Simulation summary

Formula & Space group & Method & Result \\
\hline
BiCoPaO5 & #15 & r2SCAN+U & average volume per atom 15 Å3/atom \\
AgOF2 & C2 & r2SCAN+rVV10 & maximum spin moment within an atomic sphere 0.56 μ_B; energy of the lowest competing magnetic order relative to the lowest altermagnetic order -245 meV per magnetic atom \\
AcUN3 & #221 & r2SCAN shifted to the HSE06 gap & long-wavelength limit of the optical refractive index n∞ 3.04; ion-clamped dielectric constant 9.23; n(589 nm) 3.49; direct-transition absorption onset at α = 1 × 10⁴ cm⁻¹ 2.40 eV; calculated offset of the absorption onset above the band gap 0.29 eV; direct-transition absorption onset at α = 10 × 10⁴ cm⁻¹ 2.56 eV \\
Ra6S5 & #12 & r2SCAN+rVV10 & calculated electronic band gap 0.0 eV \\
Ag5(PO4)Te & #129 & r²SCAN & Pugh's ratio B/G 3.46; longitudinal sound velocity 3.63 km/s; shear-wave speed cs 1.66 km/s; average speed of sound 1.87 km/s; TD 219 K; minimum lattice thermal conductivity κ_min 0.60 W/mK \\
Ba2Au6GaGe & #71 & r²SCAN & avg. Im ε_inter for λ from 800 to 2500 nm 29 \\
Ta3W2Cr & #65 & r²SCAN & worst-axis ρ0λ 15.5 ×10⁻¹⁶ Ω m² \\
ScTi4Te8 & R-3m & r2SCAN+rVV10 & principal EFG component Vzz at the Sc site 0.72 ×10²¹ V/m²; scandium electric field gradient (EFG) asymmetry parameter 0.00; magnitude of e²qQ/h at the Sc site 3.84 MHz; Sc NQR frequency ν_NQR (highest line) 0.824 MHz \\
Ba2MnTiO6 & #225 & r2SCAN+U & elastic constant C11 303 GPa; elastic constant C12 112 GPa; elastic constant C44 138 GPa \\
Ca2Ni3Cu4 & #69 & r²SCAN & Bader partial charge averaged over Ca sites 1.31 e; Bader partial charge averaged over Ni sites -0.40 e; Bader partial charge averaged over Cu sites -0.35 e \\
Li2PbGeSe4 & I-42m & r2SCAN shifted to the HSE06 gap & ordinary refractive index at 589 nm 3.17; refractive index nc at 589 nm 3.13 \\
UNiSb2 & P4/nmm & r²SCAN & intraband plasma frequency 2.91 eV; root-mean-square Fermi velocity 3.40 ×10⁵ m/s; product of electrical resistivity ρ and carrier mean free path λ 21.3 ×10⁻¹⁶ Ω m²; minimum plasma frequency 1.56 eV; largest principal value of ωp 3.38 eV; ρ0λ along the best axis 16.2 ×10⁻¹⁶ Ω m² \\
Fe3Co2 & #166 & r²SCAN & B0 193 GPa \\
La2Pd2Au3 & #12 & r²SCAN & B0 101 GPa \\
zirconium sulfocarbide (Zr2CS) & #160 & r²SCAN & CIELAB lightness 70; CIE 1976 a* coordinate 2; color parameter b* 7; C* value in CIELAB color space 8 \\
Mn5Co6Al & #65 & r²SCAN & average volume per atom 11 Å3/atom \\
LiPbBiCl6 & #163 & r2SCAN+rVV10 & E above hull 25 meV atom⁻¹; cohesive energy 3.16 eV/atom; ρ 4.32 g/cm^3; formation energy with SOC -1.397 eV/atom \\
Ca2CoScO6 & #14 & r2SCAN+U & CBM effective mass 2.50 m0 \\
K2AgI3 & #62 & r2SCAN+rVV10 & elastic constant C11 21.6 GPa; elastic constant C12 13.2 GPa; elastic constant C13 12.5 GPa; elastic constant C22 25.7 GPa; elastic constant C23 10.6 GPa; elastic constant C33 25.0 GPa \\
Ba8Mn8O23 & Amm2 & r2SCAN+U & CBM effective mass 44.00 m0 \\
C7H7IO2 & #4 & r2SCAN+rVV10 & Bader partial charge averaged over C sites 0.27 e; Bader partial charge averaged over H sites 0.05 e; Bader partial charge averaged over O sites -1.19 e; Bader partial charge averaged over I sites 0.18 e \\
Zr3Cu4Ge2 & P-62m & r²SCAN & interband part of Im ε(ω) at a photon energy of 0.5 eV 42; interband part of Im ε(ω) at a photon energy of 0.75 eV 28; interband part of Im ε(ω) at a photon energy of 1 eV 27; interband part of Im ε(ω) at a photon energy of 1.25 eV 24; interband part of Im ε(ω) at a photon energy of 1.5 eV 23; interband part of Im ε(ω) at a photon energy of 2 eV 22 \\
LaOS & Cmce & r²SCAN & elastic constant C44 64.6 GPa; elastic constant C55 30.0 GPa; elastic constant C66 29.4 GPa \\
Tl4MnPu3O12 & #229 & r²SCAN & ΔEf -2.0 eV/atom \\
K3HoSi3O9 & Pmn21 & r²SCAN & electron occupation of the 2p subshell per oxygen atom 5.2; centroid of the occupied O 2p PDOS (E_VBM = 0) -2.01 eV \\
VSnSb & #70 & r²SCAN & absolute value of the spin moment μS at the V site (SOC included) 1.15 μ_B \\
ordered Ni3In0.2Al0.8 & #123 & r²SCAN & electron occupation of the 3p subshell per aluminum atom 2.4; occupied Al 3p band centre relative to EF -4.34 eV \\
Cs5AgBr4 & #139 & r2SCAN+rVV10 & nearest-neighbour bond length d(Cs–Br) 3.60 Å; nearest-neighbour bond length d(Cs–Ag) 3.63 Å \\
Tl3LaNp2S6 & #12 & r2SCAN+rVV10 & ΔE to next VB (same spin) 0.01 eV \\
Ca2IrPd3Ga4 & P-4m2 & r²SCAN & B0 104 GPa \\
Ba3Ge2Bi2 & #71 & r2SCAN+rVV10 & CIELAB lightness 65; CIE 1976 a* coordinate 3; color parameter b* -5; C* value in CIELAB color space 6 \\
C10H20Cl3NbO2 & #2 & r2SCAN with spin–orbit coupling & energy separation of the spin-split valence bands 0.00 meV; α (VB spin splitting) 0.00 eV Å; CB spin splitting 0.00 meV; spin-splitting parameter α of the conduction band 0.00 eV Å \\